We ran PBEsol on rescaled r²SCAN geometries on an excess chlorine atom in a-Ru$_{50}$Ta$_{50}$ (in one cell, at the highest saddle of the easiest endless path, with nearby atoms Ru 2.32, Ta 2.39, Ru 2.49, Ru 2.50, Ta 2.60, Ta 2.61 Å away, without zero-point energy) (remark: not checked against measurements; for H in metallic glasses such barriers are mostly above the measured ones; a learned potential made the glass) and found that its activation energy of permeation (per atom, from Cl2 gas) is 2.74 eV and its activation energy of diffusion is 2.20 eV. When an extra C atom in amorphous Ti42Si8N50 (in one cell, at the highest saddle of the easiest endless path, with nearby atoms N 1.86, Ti 1.98, Ti 2.00, Ti 2.10, Ti 2.50 Å away, without zero-point energy) is calculated with r2SCAN meta-GGA (remark: not checked against measurements; the glass itself settled at a saddle, which makes this unsure; for H in metallic glasses such barriers are mostly above the measured ones; a learned potential made the glass), the activation energy of permeation (per atom, from diamond) is 3.18 eV and the activation energy of diffusion is 3.47 eV. We ran PBEsol on rescaled r²SCAN geometries on an excess fluorine atom in a-WN (in one cell, at the highest saddle of the easiest endless path, with nearby atoms W 1.99, W 2.13, W 2.14, N 2.26, N 2.27 Å away, without zero-point energy) (remark: not checked against measurements; a cell of the glass isn't fully settled; for H in metallic glasses such barriers are mostly above the measured ones; a learned potential made the glass) and found that its activation energy of permeation (per atom, from F2 gas) is -0.03 eV and its activation energy of diffusion is 2.49 eV. We ran PBEsol on rescaled r²SCAN geometries on an extra Cl atom in amorphous WN (in one cell, at the highest saddle of the easiest endless path, with nearby atoms W 2.18, N 2.28, W 2.41, W 2.68 Å away, without zero-point energy) (remark: not checked against measurements; for H in metallic glasses such barriers are mostly above the measured ones; a learned potential made the glass) and found that its activation energy of permeation (per atom, from Cl2 gas) is 4.76 eV. When an excess oxygen atom in a-Ti$_{35}$Si$_{22}$N$_{43}$ (mean across simulation boxes, uncorrected for zero-point motion) is calculated with PBEsol on rescaled r²SCAN geometries (remark: not checked against measurements; for H in metallic glasses such barriers are mostly above the measured ones; a learned potential made the glass), the activation energy of permeation (per atom, from triplet O2 gas) is -2.01 eV. We ran r2SCAN meta-GGA on an excess oxygen atom in a-Al$_{60}$Ti$_{40}$ (in one cell, at the highest saddle of the easiest endless path, with nearby atoms Al 1.89, Ti 2.00, Ti 2.00, Al 2.04 Å away, without zero-point energy) (remark: not checked against measurements; for H in metallic glasses such barriers are mostly above the measured ones; a learned potential made the glass) and found that its activation energy of permeation (per atom, from triplet O2 gas) is -2.94 eV and its activation energy of diffusion is 1.83 eV. When an extra O atom in amorphous Ta75Si25 (in one cell, at the highest saddle of the easiest endless path, with nearby atoms Ta 2.02, Ta 2.10, Ta 2.19, Ta 2.57 Å away, without zero-point energy) is calculated with r2SCAN meta-GGA (remark: not checked against measurements; for H in metallic glasses such barriers are mostly above the measured ones; a learned potential made the glass), the activation energy of permeation (per atom, from triplet O2 gas) is -2.25 eV and the activation energy of diffusion is 1.88 eV. We ran PBEsol on rescaled r²SCAN geometries on an excess fluorine atom in a-Ti$_{35}$Al$_{15}$N$_{50}$ (mean across simulation boxes, uncorrected for zero-point motion) (remark: not checked against measurements; the glass itself settled at a saddle, which makes this unsure; for H in metallic glasses such barriers are mostly above the measured ones; a learned potential made the glass) and found that its activation energy of permeation (per atom, from F2 gas) is -2.07 eV. When an extra O atom in amorphous TaC (in one cell, at the highest saddle of the easiest endless path, with nearby atoms Ta 1.95, Ta 1.96, Ta 1.99 Å away, without zero-point energy) is calculated with RPBE on rescaled r²SCAN geometries (remark: not checked against measurements; for H in metallic glasses such barriers are mostly above the measured ones; a learned potential made the glass), the activation energy of permeation (per atom, from triplet O2 gas) is 0.35 eV. When an excess oxygen atom in a-TiN (in one cell, at the highest saddle of the easiest endless path, with nearby atoms Ti 1.90, Ti 1.95, Ti 1.97, Ti 2.13 Å away, without zero-point energy) is calculated with PBEsol on rescaled r²SCAN geometries (remark: not checked against measurements; for H in metallic glasses such barriers are mostly above the measured ones; a learned potential made the glass), the activation energy of permeation (per atom, from triplet O2 gas) is -1.41 eV. We ran PBEsol on rescaled r²SCAN geometries on an excess fluorine atom in a-WSi$_2$ (one simulation box, energy maximum along the lowest-barrier percolating route, surrounded by Si at 1.69, 2.31 and 2.60 Å, before zero-point correction) (remark: not checked against measurements; for H in metallic glasses such barriers are mostly above the measured ones; a learned potential made the glass) and found that its activation energy of permeation (per atom, from F2 gas) is -0.39 eV and its activation energy of diffusion is 2.26 eV. We ran RPBE on rescaled r²SCAN geometries on an excess chlorine atom in a-Ta$_{36}$Si$_{14}$N$_{50}$ (in one cell, at the highest saddle of the easiest endless path, with nearby atoms Ta 2.25, N 2.30, Ta 2.31, Ta 2.45, N 2.53, Ta 2.79 Å away, without zero-point energy) (remark: not checked against measurements; for H in metallic glasses such barriers are mostly above the measured ones; a learned potential made the glass) and found that its activation energy of permeation (per atom, from Cl2 gas) is 3.97 eV. We ran RPBE on rescaled r²SCAN geometries on an excess hydrogen atom in a-MoN (in one cell, at the highest saddle of the easiest endless path, with nearby atoms N 1.63, Mo 1.76, Mo 1.95, Mo 2.18 Å away, without zero-point energy) (remark: not checked against measurements; for H in metallic glasses such barriers are mostly above the measured ones; a learned potential made the glass) and found that its activation energy of permeation (per atom, from H2 gas) is 1.18 eV and its activation energy of diffusion is 1.33 eV. When an excess fluorine atom in a-Ti$_{42}$Si$_8$N$_{50}$ (in one cell, at the highest saddle of the easiest endless path, with nearby atoms Si 1.71, Ti 2.23, Ti 2.40, Ti 2.42 Å away, without zero-point energy) is calculated with PBEsol on rescaled r²SCAN geometries (remark: not checked against measurements; for H in metallic glasses such barriers are mostly above the measured ones; a learned potential made the glass), the activation energy of permeation (per atom, from F2 gas) is -2.24 eV. When an excess oxygen atom in a-Ta$_4$N$_5$ (in one cell, at the highest saddle of the easiest endless path, with nearby atoms Ta 1.96, Ta 2.05, Ta 2.11, N 2.15 Å away, without zero-point energy) is calculated with r2SCAN meta-GGA (remark: not checked against measurements; for H in metallic glasses such barriers are mostly above the measured ones; a learned potential made the glass), the activation energy of permeation (per atom, from triplet O2 gas) is -1.51 eV. When an excess oxygen atom in a-Ta$_{50}$C$_{25}$N$_{25}$ (one simulation box, energy maximum along the lowest-barrier percolating route, surrounded by Ta at 1.94, 2.16 and 2.17 Å, before zero-point correction) is calculated with PBEsol on rescaled r²SCAN geometries (remark: not checked against measurements; for H in metallic glasses such barriers are mostly above the measured ones; a learned potential made the glass), the activation energy of permeation (per atom, from triplet O2 gas) is -1.54 eV. We ran r2SCAN meta-GGA on an extra Cl atom in amorphous Ti37Al27C36 (in one cell, at the highest saddle of the easiest endless path, with nearby atoms Al 2.35, Al 2.44, Ti 2.46, Ti 2.47, Ti 2.86 Å away, without zero-point energy) (remark: not checked against measurements; for H in metallic glasses such barriers are mostly above the measured ones; a learned potential made the glass) and found that its activation energy of permeation (per atom, from Cl2 gas) is 1.59 eV. When an extra Cl atom in amorphous TaN (in one cell, at the highest saddle of the easiest endless path, with nearby atoms Ta 2.36, Ta 2.38, N 2.44, Ta 2.44, N 2.50, N 2.57, N 2.64, N 2.68, Ta 2.69 Å away, without zero-point energy) is calculated with PBEsol on rescaled r²SCAN geometries (remark: not checked against measurements; the glass itself settled at a saddle, which makes this unsure; for H in metallic glasses such barriers are mostly above the measured ones; a learned potential made the glass), the activation energy of permeation (per atom, from Cl2 gas) is 3.26 eV. When an excess chlorine atom in a-Ti$_{42}$Si$_8$N$_{50}$ (in one cell, at the highest saddle of the easiest endless path, with nearby atoms Si 2.16, Ti 2.23, Si 2.37, Ti 2.43, Ti 2.54 Å away, without zero-point energy) is calculated with r2SCAN meta-GGA (remark: not checked against measurements; for H in metallic glasses such barriers are mostly above the measured ones; a learned potential made the glass), the activation energy of permeation (per atom, from Cl2 gas) is 2.01 eV. When an excess carbon atom in a-TiSi (in one cell, at the highest saddle of the easiest endless path, with nearby atoms Si 1.89, Ti 1.99, Ti 2.00, Ti 2.08 Å away, without zero-point energy) is calculated with r2SCAN meta-GGA (remark: not checked against measurements; for H in metallic glasses such barriers are mostly above the measured ones; a learned potential made the glass), the activation energy of permeation (per atom, from diamond) is 1.61 eV and the activation energy of diffusion is 2.24 eV. We ran PBEsol on rescaled r²SCAN geometries on an excess hydrogen atom in a-Cu$_{50}$Zr$_{50}$ (one simulation box, energy maximum along the lowest-barrier percolating route, surrounded by Zr at 1.91, 1.92 and 1.92 Å, before zero-point correction) (remark: the same calculation in r2SCAN missed its lab check on diffusion barriers; for H in metallic glasses such barriers are mostly above the measured ones; a learned potential made the glass) and found that its activation energy of permeation (per atom, from H2 gas) is -0.42 eV and its activation energy of diffusion is 0.64 eV. We ran r2SCAN meta-GGA on an excess carbon atom in a-Ta$_4$N$_5$ (mean across simulation boxes, uncorrected for zero-point motion) (remark: not checked against measurements; for H in metallic glasses such barriers are mostly above the measured ones; a learned potential made the glass) and found that its activation energy of permeation (per atom, from diamond) is 3.51 eV. When an excess carbon atom in a-Ta$_{36}$Si$_{14}$N$_{50}$ (in one cell, at the highest saddle of the easiest endless path, with nearby atoms N 1.42, Si 1.83, Ta 2.10, Ta 2.11, Ta 2.26 Å away, without zero-point energy) is calculated with RPBE on rescaled r²SCAN geometries (remark: not checked against measurements; for H in metallic glasses such barriers are mostly above the measured ones; a learned potential made the glass), the activation energy of permeation (per atom, from diamond) is 2.76 eV. When an excess hydrogen atom in a-Ti$_{35}$Al$_{15}$N$_{50}$ (mean across simulation boxes, uncorrected for zero-point motion) is calculated with PBEsol on rescaled r²SCAN geometries (remark: not checked against measurements; one hop may have a higher saddle; for H in metallic glasses such barriers are mostly above the measured ones; a learned potential made the glass), the activation energy of permeation (per atom, from H2 gas) is 1.20 eV and the activation energy of diffusion is 1.89 eV. We ran RPBE on rescaled r²SCAN geometries on an excess nitrogen atom in a-WSi$_2$ (in one cell, at the highest saddle of the easiest endless path, with nearby atoms Si 1.79, Si 1.85, Si 1.99, W 2.35 Å away, without zero-point energy) (remark: not checked against measurements; for H in metallic glasses such barriers are mostly above the measured ones; a learned potential made the glass) and found that its activation energy of permeation (per atom, from N2 gas) is 1.50 eV and its activation energy of diffusion is 1.58 eV. When an excess fluorine atom in a-TiSi (in one cell, at the highest saddle of the easiest endless path, with nearby atoms Ti 2.10, Ti 2.12, Ti 2.19, Si 2.28 Å away, without zero-point energy) is calculated with RPBE on rescaled r²SCAN geometries (remark: not checked against measurements; for H in metallic glasses such barriers are mostly above the measured ones; a learned potential made the glass), the activation energy of permeation (per atom, from F2 gas) is -0.75 eV. We ran PBEsol on rescaled r²SCAN geometries on an excess hydrogen atom in a-Ta$_2$N (in one cell, at the highest saddle of the easiest endless path, with nearby atoms Ta 2.04, Ta 2.05, N 2.09, N 2.14, Ta 2.22, Ta 2.27, Ta 2.46 Å away, without zero-point energy) (remark: not checked against measurements; for H in metallic glasses such barriers are mostly above the measured ones; a learned potential made the glass) and found that its activation energy of permeation (per atom, from H2 gas) is 0.21 eV and its activation energy of diffusion is 0.77 eV. When an excess hydrogen atom in a-TiN (in one cell, at the highest saddle of the easiest endless path, with nearby atoms N 1.40, Ti 1.78, Ti 2.26 Å away, without zero-point energy) is calculated with RPBE on rescaled r²SCAN geometries (remark: not checked against measurements; for H in metallic glasses such barriers are mostly above the measured ones; a learned potential made the glass), the activation energy of permeation (per atom, from H2 gas) is 1.38 eV and the activation energy of diffusion is 1.75 eV. We ran PBEsol on rescaled r²SCAN geometries on an excess oxygen atom in a-Ru$_{70}$Ta$_{30}$ (in one cell, at the highest saddle of the easiest endless path, with nearby atoms Ta 2.00, Ru 2.03, Ru 2.07, Ta 2.55 Å away, without zero-point energy) (remark: not checked against measurements; for H in metallic glasses such barriers are mostly above the measured ones; a learned potential made the glass) and found that its activation energy of permeation (per atom, from triplet O2 gas) is -0.95 eV and its activation energy of diffusion is 1.99 eV. When an excess hydrogen atom in a-Ti$_{37}$Al$_{27}$C$_{36}$ (in one cell, at the highest saddle of the easiest endless path, with nearby atoms Al 1.78, Ti 1.89, Ti 2.19 Å away, without zero-point energy) is calculated with r2SCAN meta-GGA (remark: not checked against measurements; for H in metallic glasses such barriers are mostly above the measured ones; a learned potential made the glass), the activation energy of permeation (per atom, from H2 gas) is 0.57 eV and the activation energy of diffusion is 0.89 eV. When an extra H atom in amorphous Mo2C (in one cell, at the highest saddle of the easiest endless path, with nearby atoms Mo 1.75, Mo 1.80, Mo 1.81 Å away, without zero-point energy) is calculated with RPBE on rescaled r²SCAN geometries (remark: not checked against measurements; for H in metallic glasses such barriers are mostly above the measured ones; a learned potential made the glass), the activation energy of permeation (per atom, from H2 gas) is 0.82 eV and the activation energy of diffusion is 0.79 eV. When an excess fluorine atom in a-MoN (in one cell, at the highest saddle of the easiest endless path, with nearby atoms Mo 2.07, Mo 2.13, N 2.26, N 2.30, N 2.35, Mo 2.40, Mo 2.56 Å away, without zero-point energy) is calculated with r2SCAN meta-GGA (remark: not checked against measurements; for H in metallic glasses such barriers are mostly above the measured ones; a learned potential made the glass), the activation energy of permeation (per atom, from F2 gas) is -0.79 eV.